DFT results

- P63/mmc MoTe2(0001) on P-3m1 La2O2S(0001): r2SCAN+rVV10 work of separation (WoS) 0.365 J/m², shortest interfacial contact distance 3.25 Å, interface dipole potential 0.116 eV
- NdOCl(001)/t-ZrO$_{2}$(001) interface: r2SCAN+rVV10 work of separation (WoS) 0.237 J/m², shortest interfacial contact distance 2.93 Å, interface dipole potential -0.268 eV
- Ir(110)/Fe$_{3}$Si(110) interface: r2SCAN+rVV10 work of separation (WoS) 5.29 J/m², shortest interfacial contact distance 2.50 Å, CPD 0.0866 eV
- I4/mcm RbN3(100) on I-42d CuGaS2(101): r2SCAN+rVV10 work of separation (WoS) 0.496 J/m², shortest interfacial contact distance 2.04 Å, interface dipole potential -1.83 eV
- PrCd(100)/Cs$_{2}$HgO$_{2}$(001) interface: r2SCAN+rVV10 (remark: this method failed a lab check: work of separation) work of separation (WoS) 1.75 J/m²
- Ti$_{3}$AlC$_{2}$(0001)/AlGaN$_{2}$(010) [wurtzite (10-10)] interface: r2SCAN+rVV10 (remark: this method failed a lab check: work of separation) work of separation (WoS) 4.02 J/m²
- CuAlSe$_{2}$(110)/CuGaS$_{2}$(110) interface: r2SCAN+rVV10 work of separation (WoS) 1.31 J/m², shortest interfacial contact distance 2.23 Å, interface dipole potential -0.0248 eV
- hexagonal Co(10-10)/ZrGe$_{2}$(010) interface: r2SCAN+rVV10 work of separation (WoS) 3.85 J/m², shortest interfacial contact distance 2.39 Å, CPD 1.12 eV
- Ru(0001)/NaF(100) interface: r2SCAN+rVV10 (remark: this method failed a lab check: work of separation) work of separation (WoS) 0.415 J/m²
- SrF$_{2}$(110)/Sr$_{2}$SnS$_{4}$(010) interface: r2SCAN+rVV10 work of separation (WoS) 0.734 J/m², shortest interfacial contact distance 2.38 Å, interface dipole potential -0.547 eV
- Pnma Mg2SiO4(101) on Imma Zn2SnO4(101) [spinel (111)]: r2SCAN+rVV10 work of separation (WoS) 2.16 J/m², shortest interfacial contact distance 1.93 Å, interface dipole potential -0.0708 eV
- P21/c La2SiO5(100) on F-43m BeS(110): r2SCAN+rVV10 work of separation (WoS) 0.782 J/m², shortest interfacial contact distance 1.54 Å, interface dipole potential -1.80 eV